Crystal	Space group	System	Method	Remark	Result
AcSi	Cmcm	-	DFT (r2SCAN)	-	V/N 29.0 Å³ per atom
CoGeTeO₆	P4₂nm	-	DFT (r2SCAN)	-	net spin moment 0.00 μB/atom
Cd₅Mg₁₇CuTlS₂₄	P1	-	r²SCANh	-	ΔHf -1.38 eV/atom
Cs2LuYSi2S8	C2	-	DFT (r2SCAN)	-	bulk elastic modulus 24 GPa
Li4ZnTeO6	Fdd2	(011) surface	DFT (r2SCAN)	may be polar	γ_surf 0.95 J m⁻²
Ag8Cu7InAl16S32	Cm	-	r²SCANh	-	bandgap calculated with spin–orbit coupling (SOC) 1.80 eV; D_calc 3.73 g/cm³; E_compound − E_competing phases 71 meV per atom
V₇SiO₂₀(010) surface	P1̄	on: anion	r²SCAN+U	-	adsorption energy of atomic hydrogen on a surface anion -2.74 eV
NbSc₆Te₇Br₇	C2	-	r²SCAN+D4	-	ΔHf -1.45 eV/atom
IrRu₃(101̄0) surface	P6₃/mmc	-	DFT (r2SCAN)	-	γ_surf 3.21 J m⁻²
Ra₂Ba₂O₇	Pmma	-	r²SCAN+rVV10	-	V/N 18.0 Å³ per atom
Ba₂S	P3̄m1	-	DFT (r2SCAN)	-	shear modulus 6 GPa; elastic modulus (E) 17 GPa
Mo₂Ta₂O₁₁	R3̄m	-	DFT (r2SCAN)	-	D_calc 5.13 g/cm³; E_compound − E_competing phases -4 meV per atom; E_coh per atom 6.45 eV/atom
Na6Ba3Zr26N39	P3	-	DFT (r2SCAN)	-	bulk elastic modulus 130 GPa
Hf₄Bi₂N₃	P3̄m1	-	DFT (r2SCAN)	-	net spin moment 0.00 μB/atom
CoTi₂O₁₀P₂(100) surface	P2₁/c	-	r²SCAN+U	-	adsorption energy of atomic hydrogen on a surface anion -0.65 eV
Ir₂Mn	Cm	-	DFT (r2SCAN)	-	maximum atomic magnetic moment μ_max 3.69 μB; saturation magnetization 0.00 T; magnitude of the spin polarization at the Fermi level 0.00 %; energy advantage of parallel spin alignment over the best alternative arrangement -329 meV per magnetic atom
Zn₂PtTi₅	P4̄m2	-	DFT (r2SCAN)	-	calculated bandgap 0.00 eV
BeCd₂MgTe₄(001) surface	I4̄	-	DFT (PBEsol)	-	γ_surf 0.43 J m⁻²
Zr₃La₂N₄	R3̄m	-	DFT (r2SCAN)	the magnetic order is undecided	net spin moment 0.00 μB/atom
Ti28Au12Si2C21	P-1	-	DFT (r2SCAN)	-	ΔHf -0.81 eV/atom
AlAuTe₂(100) surface	I4̄2d	-	r²SCAN+rVV10	-	γ_surf 0.35 J m⁻²
ordered Hf₀.₇₅Ti₀.₂₅C	R3̄m	-	DFT (r2SCAN)	-	ΔHf -1.03 eV/atom
MoGa₇In₈F₃₂	Pm	-	hybrid DFT (HSE06)	-	calculated bandgap 3.19 eV
BeSiAs₂	Pna2₁	Hᵢ	the study of a defect in HSE06 (with r²SCAN+rVV10's lattice and size correction)	-	donor level below the CBM (HSE06) 0.93 eV; EA − E_VBM of the defect (HSE06) 0.60 eV; ionisation energy of the defect's deepest level with respect to the nearer band edge (HSE06) 0.60 eV; E_f(H_i⁺, EF = E_VBM) from HSE06 referenced to H₂(g) 1.51 eV